Calculated properties

Cu in Fm-3m, step along [001] on the (110) surface, unreconstructed, one layer high, from the vicinal (430) surface with terraces 8.8 Å wide by RPBE on rescaled PBEsol geometries (remark: rough, as it depends on the slab's thickness; such dipoles came out smaller than the few measured ones) => step dipole moment per period (positive if it lowers the work function) 0.023 D
Ta (tantalum metal) in Im-3m, step running along the [1-11] direction on the (110) facet, unreconstructed, one layer high, from the vicinal (5 4 -1) surface with terraces 12.1 Å wide by LDA on rescaled PBEsol geometries (remark: such dipoles came out smaller than the few measured ones) => step dipole moment per period (positive if it lowers the work function) 0.320 D
NiAl (nickel monoaluminide) in Pm-3m, step (edge ∥ [011]) on the (100) surface (Al termination), unreconstructed, one layer high, from the vicinal (5 -1 1) surface with terraces 10.1 Å wide, third lowest-energy edge termination in PBEsol at midway chemical potentials, whose least coordinated atom is Al with 4 neighbours, with 1 more Al atom per period than the crystal and its terraces would have by LDA on rescaled PBEsol geometries (remark: such dipoles came out smaller than the few measured ones) => step dipole moment per period (positive if it lowers the work function) -0.185 D
RuAl (ruthenium monoaluminide) in Pm-3m, step running along the [1-11] direction on the (110) facet, unreconstructed, one layer high, from the vicinal (5 4 -1) surface with terraces 10.9 Å wide by PBEsol (remark: such dipoles came out smaller than the few measured ones) => step dipole moment per period (positive if it lowers the work function) 0.089 D
Ru (ruthenium metal) in P6₃/mmc, step running along the [0001] direction on the (10-10) facet, unreconstructed, terrace ending in a close pair of planes, one layer high, from the vicinal (4-1-30) surface with terraces 9.4 Å wide, second lowest-energy edge termination in PBEsol, whose least coordinated atom is Ru with 5 neighbours by RPBE on rescaled PBEsol geometries (remark: such dipoles came out smaller than the few measured ones) => step dipole moment per period (positive if it lowers the work function) 0.390 D
Ir (iridium) in Fm-3m, step running along the [010] direction on the (100) facet, unreconstructed, one layer high, from the vicinal (401) surface with terraces 7.7 Å wide by r2SCAN+rVV10 on rescaled PBEsol geometries (remark: such dipoles came out smaller than the few measured ones) => step dipole moment per period (positive if it lowers the work function) 0.295 D
TiN (titanium mononitride) in Fm-3m, type-B close-packed step edge with a triangular microfacet on the N-terminated (111) face, unreconstructed, one layer high, from the vicinal (331) surface with terraces 6.0 Å wide, second lowest-energy edge termination in PBEsol at midway chemical potentials, whose least coordinated atom is N with 2 neighbours, with 0.33 more N atoms per period than the crystal and its terraces would have by PBEsol (remark: such dipoles came out smaller than the few measured ones) => step dipole moment per period (positive if it lowers the work function) -0.200 D
Mo (molybdenum) in Im-3m, step running along the [010] direction on the (100) facet, unreconstructed, one layer high, from the vicinal (501) surface with terraces 7.8 Å wide by r2SCAN+rVV10 on rescaled PBEsol geometries (remark: such dipoles came out smaller than the few measured ones) => step dipole moment per period (positive if it lowers the work function) 0.011 D
Al in Fm-3m, step along [011] on the (100) surface, unreconstructed, one layer high, from the vicinal (3 -1 1) surface with terraces 4.3 Å wide by PBEsol (remark: rough, as it depends on the slab's thickness; such dipoles came out smaller than the few measured ones) => step dipole moment per period (positive if it lowers the work function) 0.040 D
Rh (metallic rhodium) in Fm-3m, open ledge with line direction [11-2] on the (111)-oriented surface, unreconstructed, one layer high, from the vicinal (354) surface with terraces 10.7 Å wide by RPBE on rescaled PBEsol geometries (remark: such dipoles came out smaller than the few measured ones) => step dipole moment per period (positive if it lowers the work function) 0.348 D
W (wolfram) in Im-3m, step running along the [1-10] direction on the (110) facet, unreconstructed, one layer high, from the vicinal (7 7 -2) surface with terraces 11.1 Å wide by LDA on rescaled PBEsol geometries (remark: such dipoles came out smaller than the few measured ones) => step dipole moment per period (positive if it lowers the work function) 0.360 D
CoSi₂ (cobalt disilicide), {100}-microfaceted close-packed step (A step) on the (111) surface, fluorite structure, unreconstructed, terrace ending in a whole Si-Co-Si layer, one layer high, from the vicinal (112) surface with terraces 8.7 Å wide, lowest-energy edge termination in PBEsol at midway chemical potentials, whose least coordinated atom is Si with 5 neighbours, with 1 more Si atom per period than the crystal and its terraces would have by r2SCAN+rVV10 on rescaled PBEsol geometries (remark: such dipoles came out smaller than the few measured ones) => step dipole moment per period (positive if it lowers the work function) 0.335 D